{"compound": "Mo1 Nb2 Si2", "space_group": "P4/mbm", "method": "r²SCAN", "V/N [Å³ per atom]": 15.3}
{"compound": "Fe1 Lu2 N3", "space_group": "Immm", "system": "transition: Néel", "method": "r2SCAN fit to orders, Monte Carlo", "Néel temperature from energy mapping [K]": 300}
{"compound": "rubidium hexafluoroplumbate (Rb2PbF6)", "space_group": "P-3m1", "method": "r2SCAN+rVV10", "total (electronic + ionic) dielectric constant": 6.5}
{"compound": "Ge1 Li2 Te2", "space_group": "Pmn21", "method": "r2SCAN+rVV10", "mass density [g/cc]": 4.79, "E_hull (compound itself excluded from the hull) [meV atom⁻¹]": 79, "atomization energy per atom [eV per atom]": 3.12}
{"compound": "Be2 C2 Th1", "space_group": "P-3m1", "method": "HSE06+D3", "remark": "without LO-TO splitting", "maximum zone-center phonon frequency (no LO-TO splitting) [cm-1]": 771}
{"compound": "lead squarate (PbC4O4)", "space_group": "C2/m", "method": "r²SCAN", "ε_∞": 3.97}
{"compound": "F2 Fe1 O1 Tl1", "space_group": "P4/mmm", "method": "HSE", "calculated bandgap energy [eV]": 2.74}
{"compound": "lead iodide (PbI2)", "space_group": "P63/mmc", "system": "carriers: holes", "method": "PBEsol, with HSE06's band energies", "hole mobility μ_h along the most favorable axis, calculated with full matrix elements [cm²/(V s)]": 10, "in-plane hole mobility (basal plane) [cm²/(V s)]": 8, "μ_p ∥ c (uniaxial crystal) [cm²/(V s)]": 10, "hole mobility weighted by the density-of-states effective mass to the power 3/2 [cm²/(V s)]": 10, "hole transport lifetime τ_tr [fs]": 6, "magnitude of the Seebeck coefficient at a hole concentration of 10¹⁸ cm⁻³ in that model [uV/K]": 510}